Computed values

1. cubic perovskite CsCaF3 in Pm-3m, +2% biaxial strain in the (001) plane: PBE0@PBE calculated minimum direct band gap 10.01 eV
2. RuCoNiSi₆ in P3m1, no. 156, -1% uniaxial deformation along [11̄00]: DFT (PBEsol) mean density of states in a window of roughly ±0.2 eV centred on EF 0.348 states/eV per atom, elastic strain energy 0.682 meV/atom, uniaxial stress (+ tensile, − compressive) -1.536 GPa
3. YAlO3 in Imma, -0.75% uniaxial strain along [001]: DFT (PBEsol) (remark: doubtful) harmonic mean of the directional hole effective masses 1.001 m₀
4. LiFe₆Ga₄ in R3̄m, no. 166, (0001) plane strained biaxially by -1.5%: DFT (PBE) mean density of states in a window of roughly ±0.4 eV centred on EF 0.531 states/eV per atom, spin polarisation in the vicinity of the Fermi level -34.22 %, max. atomic spin moment ms 2.081 Bohr magnetons